First-principles data

When Sn2Co2La2C [#12] is calculated with r2SCAN meta-GGA, the 450 nm reflectance is 43 %, the 550 nm reflectance is 45 %, the 633 nm reflectance is 48 % and the 650 nm reflectance is 48 %.

When SnPd2Mg3 [#65] is calculated with r2SCAN meta-GGA, the 450 nm reflectance is 58 %, the 550 nm reflectance is 62 %, the 633 nm reflectance is 58 % and the 650 nm reflectance is 58 %.

We ran r2SCAN meta-GGA on MgAg9Ga2 [P4/mmm] and found that its 450 nm reflectance is 61 %, its 550 nm reflectance is 86 %, its 633 nm reflectance is 92 % and its 650 nm reflectance is 92 %.

When IrPdCuS4 [#74] is calculated with r2SCAN meta-GGA, the 450 nm reflectance is 37 %, the 550 nm reflectance is 34 %, the 633 nm reflectance is 39 % and the 650 nm reflectance is 39 %.

We ran r2SCAN meta-GGA on Zn3AgMg2 [#166] and found that its 450 nm reflectance is 78 %, its 550 nm reflectance is 73 %, its 633 nm reflectance is 74 % and its 650 nm reflectance is 74 %.

When Zn3Pt2Ge2 [#194] is calculated with r2SCAN meta-GGA, the 450 nm reflectance is 62 %, the 550 nm reflectance is 59 %, the 633 nm reflectance is 60 % and the 650 nm reflectance is 60 %.

We ran r2SCAN meta-GGA on GaZr2P [#11] and found that its 450 nm reflectance is 47 %, its 550 nm reflectance is 51 %, its 633 nm reflectance is 52 % and its 650 nm reflectance is 53 %.

We ran r2SCAN meta-GGA on B2 RhAl [Pm-3m] and found that its 450 nm reflectance is 43 %, its 550 nm reflectance is 44 %, its 633 nm reflectance is 47 % and its 650 nm reflectance is 47 %.

We ran r2SCAN meta-GGA on Fe6VGe [#123] and found that its 450 nm reflectance is 56 %, its 550 nm reflectance is 57 %, its 633 nm reflectance is 57 % and its 650 nm reflectance is 57 %.

When Zn2PdRh [#123] is calculated with r2SCAN meta-GGA, the 450 nm reflectance is 52 %, the 550 nm reflectance is 53 %, the 633 nm reflectance is 59 % and the 650 nm reflectance is 60 %.

When Ni3As2 [#72] is calculated with r2SCAN meta-GGA, the 450 nm reflectance is 58 %, the 550 nm reflectance is 59 %, the 633 nm reflectance is 59 % and the 650 nm reflectance is 61 %.

When SrMg2PtIn [I4mm] is calculated with r2SCAN meta-GGA, the 450 nm reflectance is 54 %, the 550 nm reflectance is 68 %, the 633 nm reflectance is 71 % and the 650 nm reflectance is 73 %.

When CrRu2Ge [#123] is calculated with r2SCAN meta-GGA, the 450 nm reflectance is 52 %, the 550 nm reflectance is 54 %, the 633 nm reflectance is 58 % and the 650 nm reflectance is 59 %.

We ran r2SCAN meta-GGA on Th2AlSi2 [Immm] and found that its 450 nm reflectance is 58 %, its 550 nm reflectance is 58 %, its 633 nm reflectance is 59 % and its 650 nm reflectance is 59 %.

We ran r2SCAN meta-GGA on GaZn2CoSr [#123] and found that its 450 nm reflectance is 50 %, its 550 nm reflectance is 51 %, its 633 nm reflectance is 52 % and its 650 nm reflectance is 51 %.

When Ti2Zr2GeSi [#99] is calculated with r2SCAN meta-GGA, the 450 nm reflectance is 49 %, the 550 nm reflectance is 50 %, the 633 nm reflectance is 51 % and the 650 nm reflectance is 51 %.

We ran r2SCAN meta-GGA on AuRhNi2 [#123] and found that its 450 nm reflectance is 63 %, its 550 nm reflectance is 69 %, its 633 nm reflectance is 72 % and its 650 nm reflectance is 72 %.

When EuZn2Ge2 [I4/mmm] is calculated with r2SCAN meta-GGA, the 450 nm reflectance is 53 %, the 550 nm reflectance is 51 %, the 633 nm reflectance is 52 % and the 650 nm reflectance is 52 %.

We ran r2SCAN meta-GGA on La6Ni4RuAl3Sn [P-6m2] and found that its 450 nm reflectance is 53 %, its 550 nm reflectance is 51 %, its 633 nm reflectance is 55 % and its 650 nm reflectance is 56 %.

When Ga2Co2Sr [#139] is calculated with r2SCAN meta-GGA, the 450 nm reflectance is 51 %, the 550 nm reflectance is 52 %, the 633 nm reflectance is 53 % and the 650 nm reflectance is 54 %.

When Ba3GeCl2 [#71] is calculated with r²SCAN+rVV10, the 450 nm reflectance is 25 %, the 550 nm reflectance is 24 %, the 633 nm reflectance is 25 % and the 650 nm reflectance is 26 %.

We ran r2SCAN meta-GGA on NiSc2Si3 [#69] and found that its 450 nm reflectance is 46 %, its 550 nm reflectance is 48 %, its 633 nm reflectance is 52 % and its 650 nm reflectance is 53 %.

We ran r²SCAN+rVV10 on InK2As2 [#12] and found that its 450 nm reflectance is 33 %, its 550 nm reflectance is 32 %, its 633 nm reflectance is 31 % and its 650 nm reflectance is 31 %.

When Ga2Ag3Ba [#191] is calculated with r2SCAN meta-GGA, the 450 nm reflectance is 69 %, the 550 nm reflectance is 70 %, the 633 nm reflectance is 73 % and the 650 nm reflectance is 73 %.